Computed values

[r2SCAN] ScInTeO6 (P-31c): total (electronic + ionic) dielectric constant = 13